Calculated properties

1. hexagonal close-packed Tc: DFT (PBE) near-Fermi-level density of states (DOS, window half-width ≈ 0.2 eV) 1.027 states/eV per atom, average band velocity magnitude at E_F 4.883 10⁵ m/s
2. NbWZnKO6 [F-43m]: DFT (PBE) near-Fermi-level density of states (DOS, window half-width ≈ 0.2 eV) 0.305 states/eV per atom
3. Ti2ZrCN2 [P3m1]: WC near-Fermi-level density of states (DOS, window half-width ≈ 0.2 eV) 0.381 states/eV per atom
4. beta-WB, ε_[001] = -0.75%, uniaxial: r2SCAN meta-GGA near-Fermi-level density of states (DOS, window half-width ≈ 0.2 eV) 0.379 states/eV per atom, average band velocity magnitude at E_F 6.994 10⁵ m/s, E_strain 0.865 meV atom⁻¹, stress along the uniaxial loading direction (positive for tension) -3.306 GPa
5. Mo2NbTa [C2/m]: DFT-LDA near-Fermi-level density of states (DOS, window half-width ≈ 0.2 eV) 0.647 states/eV per atom, average band velocity magnitude at E_F 6.759 10⁵ m/s
6. Pd2IrTiSi4 [Pm]: DFT (PBE) near-Fermi-level density of states (DOS, window half-width ≈ 0.2 eV) 0.281 states/eV per atom
7. ReWS2Se2, sheet: DFT (PBE) near-Fermi-level density of states (DOS, window half-width ≈ 0.2 eV) 0.480 states/eV per atom
8. NbZrSr2O6 [P4/mmm], initial space group P4mm: DFT (PBE) near-Fermi-level density of states (DOS, window half-width ≈ 0.2 eV) 0.228 states/eV per atom, structural energy difference relative to the P4/mmm form -1.70 meV atom⁻¹